ZrCp(NMe2)3 adsorbed on bare Ni(111), coverage 1.20 per nm², intact | r2SCAN+rVV10 | net atoms-in-molecules (Bader) charge on the adsorbate -0.07 e | ΔΦ_ads -1.93 eV | magnitude of the net Hirshfeld spin moment on the adsorbate 0.02 μ_B
atomic H adsorbed on bare θ-TaN(0001), ending in Ta, coverage 1.12 per nm² | r2SCAN+rVV10 (remark: the surface is metastable, as it has a lower form) | net atoms-in-molecules (Bader) charge on the adsorbate -0.67 e | ΔΦ_ads -0.02 eV | magnitude of the net Hirshfeld spin moment on the adsorbate 0.00 μ_B